Simulation summary

At the SevenNet-0+D3(BJ) (machine-learned potential) level, MgMoN2 [#194] (+3% biaxial strain in (0001), no Poisson relaxation) shows a strain energy per atom of 38.04 meV per atom and an average in-plane normal stress (+ tensile, − compressive) of 18.86 GPa.

At the DFT (PBEsol) level, magnesium selenate [#31] (remark: without LO-TO splitting) shows a highest optical phonon frequency at Γ of 917 cm-1.

At the DFT-LDA level, Rh5Au4 [#139] shows a N(E) within ~0.4 eV of EF of 1.546 states/eV per atom.

According to HSE06 hybrid DFT, Ta2SiP3 [#115] (constrained to the Hf2SiP3 lattice) has a calculated E_gap of 0.00 eV.

According to HSE06 hybrid DFT, Sr3PtO4 [#139] (remark: doubtful: two programs disagree under PBEsol) has an E_form of -2.22 eV per atom.

According to DFT (PBEsol), 1T-SiTe2 [P-3m1] (on the lattice of AsTe2) has a N(E) within ~0.2 eV of EF of 0.575 states/eV per atom, a direction-averaged Drude plasma frequency of 6.683 eV, a ħω_p,ab of 6.232 eV, an unscreened plasma frequency along c of 7.504 eV, a directionally averaged resistivity–mean free path product of 10.18 10⁻¹⁶ Ω m² and a basal-plane resistivity scaling figure of merit (ρ0λ) of 11.52 10⁻¹⁶ Ω m².

According to HSE06 hybrid DFT, HgAlSe [#187] has a calculated Eg (direct) of 0.838 eV.

According to DFT-LDA, TiAlSi [#153] (remark: doubtful: it includes the strain energy of another functional's geometry) has an E_form of -0.39 eV per atom.

According to DFT (PBEsol), SrBiAgSe3 [#63] has a CBM effective mass of 0.25 mₑ.

According to DFT-LDA, NaLiSeO4 [#82] (remark: doubtful: it relaxed to a cell whose proportions differ from the given one's by over 8%; without LO-TO splitting) has a highest optical phonon frequency at Γ of 774 cm-1.

According to OFR2, InGeSb [#186] has an E_form of 0.08 eV per atom.

At the PET-OMat-S+D3(BJ) (machine-learned potential) level, CsSiS3 [#2] shows an E_form of -1.00 eV per atom.